Computed values

bixbyite Dy₂O₃, Clᵢ defect / DD-RSH-CAM (remark: a lower state may be missing; this method missed its lab check) / highest thermodynamically stable charge state 1 e
ZrO2 (Pca21), C on O's site, on the 4a site with 3 Zr + 1 O neighbours at a mean 2.23 Å / HSE06 (remark: a further charge may be stable) / highest thermodynamically stable charge state 4 e / minimum stable charge state -2 e
wurtzite AlN, Znᵢ defect / DD-RSH-CAM (remark: a lower state may be missing; this method missed its lab check) / highest thermodynamically stable charge state 2 e / minimum stable charge state -1 e
zincblende BAs, Mo_B defect / r2SCAN with HSE06 band edges / highest thermodynamically stable charge state 1 e / minimum stable charge state -1 e